DFT results

formula	method	remark	activation energy including any defect formation (along [1-210]) [eV]	activation energy including any defect formation (along [10-1-4]) [eV]	activation energy in the easiest direction minus the bulk's [eV]	activation energy in the easiest direction minus the bulk's, plus the segregation energy [eV]
Si diffusing along the (20-21)[1-210] STGB of hcp Ru	r2SCAN	this method missed its lab check	2.89	4.10	-1.43	-2.09